DFT results

Formula  Space group  System  Theory  Result
Zn3RhCa2  -  film, in (10-10) orientation,, approximately 9 Å thick, indexed in the ordered unit cell, with Ba on the outermost Ca sites  r²SCAN  computed bandgap 0.00 eV
PdPtTi2  Cmmm, no. 65  -  r²SCAN  electronic DOS in a window of about ±0.4 eV centered on the Fermi energy 1.051 states/eV per atom
Lu6TeO12  R-3, no. 148  -  HSE06+D3  computed bandgap 4.65 eV
Cu7BiO12  Im-3  neutral O vacancy, 40-atom cell, from the pure elements  r²SCAN  defect formation energy 1.07 eV
MgLaCuAsP  Cm  -  PET-MAD-S 1.6 (machine-learned potential)  volume per atom 21.5 A^3/atom
BiAuK2  Cmcm, no. 63  -  RS-DDH  computed maximum bandgap in the neighbourhood of the Fermi energy 1.573 eV; computed energy gap between occupied and unoccupied states 1.573 eV
SnCuCa  Pnma, no. 62  lead-for-tin substitution (Pb_{Sn}), 1/8 substitution  r²SCAN+SOC  electronic DOS in a window of about ±0.4 eV centered on the Fermi energy 0.401 states/eV per atom
OsRuK2O2Cl8  P-1, no. 2  -  OFR2  magnetic moment 0.14 μ_B/atom
AgZrHf  P4/mmm, no. 123  (110) surface, 4.5 Å thick  r²SCAN  work function Φ 3.94 eV
ZnCd2Te3  C2, no. 5  bismuth-for-cadmium substitution (Bi_{Cd}) (site 1 of 3), doped with 25% bismuth  r²SCAN  lattice parameter a 14.72 Å; unit cell dimension b 6.412 Å; cell parameter along the c axis 9.182 Å; ⟨d_NN⟩ (dopant site, 4-fold coordination) 3.121 Å; atomic volume change ΔΩ/Ω_0 3.583 %
TaYN2O  Pnma, no. 62  (110) surface, 9.2 Å thick  HSE06  E_vac − E_CBM 3.05 eV
Hf3Te2  I4/mmm, no. 139  2D form, 2-layer slab  r²SCAN+rVV10  work function Φ 4.06 eV
TiMn2S4  Cm, no. 8  (010) surface, 4.8 Å thick  LDA  magnetic moment 0.50 μ_B/atom
Rh4VMg3  R-3m, no. 166  (10-10) surface, 5.0 Å thick  PBEsol  work function Φ 3.98 eV
BiGaIr2Nb2  Fdd2, no. 43  iron-for-iridium substitution (Fe_{Ir}), 1/8 substitution  r²SCAN  net spin magnetic moment per cell 1 μB; maximum site-projected spin moment 1.574 μB
ZnRh2Ta  I4/mmm, no. 139  (100) surface, 6.1 Å thick  BLYP  electronic DOS in a window of about ±0.2 eV centered on the Fermi energy 1.005 states/eV per atom